First-principles data

PSe2S3F in No. 1 by GW (G0W0@r2SCAN) => calculated band gap 2.12 eV
KTlPb2Cl6 in No. 146 by LDA => hole mass (harmonic mean over directions) 0.532 m_e
LaInSe3 in No. 62, same cell size and shape as LaLuSe3 by PBEsol (remark: without LO-TO splitting) => top optical phonon 190 cm-1
K2TlInO4 in No. 10 by HSE06 => calculated band gap 2.55 eV
K2HfTaO6 in No. 225 by LDA => volume 13.0 Å³/atom
ZnGa2SiN4 in No. 121, same cell size and shape as ZnIn2SiN4 by HSE06 => calculated smallest direct gap 2.690 eV
ZnPbSn2P3Sb in No. 1 by LDA (remark: without LO-TO splitting) => top optical phonon 338 cm-1
Ca6Mg2O in No. 225 by r2SCAN => density of states within about 0.2 eV of the Fermi level 0.722 states/eV per atom
Na3Ba3AsSb2 in No. 189 by LDA (remark: without LO-TO splitting) => top optical phonon 183 cm-1
MgSc2Hf in No. 123 by PBEsol => resistivity times mean free path, ρλ (mean over directions) 16.07 10⁻¹⁶ Ω m², resistivity times mean free path, ρλ (in the basal plane) 12.08 10⁻¹⁶ Ω m², resistivity times mean free path, ρλ (along c) 47.35 10⁻¹⁶ Ω m², Poisson's ratio (Hill average) 0.256, longitudinal speed of sound in a polycrystal 4.521 km/s, transverse speed of sound in a polycrystal 2.591 km/s
Mg2AgAlS4 in I-42m by r2SCAN => elastic constant C33 77.09 GPa, elastic constant C44 30.27 GPa, Poisson's ratio (Hill average) 0.351, longitudinal speed of sound in a polycrystal 5.624 km/s, transverse speed of sound in a polycrystal 2.692 km/s, elastic Debye temperature 322.3 K
In2CuGa3O6 in C2/m, +3% biaxial strain in the (001) plane by PBEsol+DMFT => largest lasting moment of a d shell in the paramagnet 0.014 μB, largest instantaneous moment of a d shell 0.309 μB, mass enhancement of the quasiparticles 1.001